{"formula": "CdBe4Te5", "sg": "I-4m2", "case": "(001) facet, outermost layer half a plane of Cd, subsurface Te, from the bulk band edges", "xc": "DFT-HSE06", "valence band maximum below the vacuum level [eV]": 4.28}